DFT results

1. AgLuS2 in R-3m: vdW-DF (remark: doubtful) conduction-band effective mass 0.20 m₀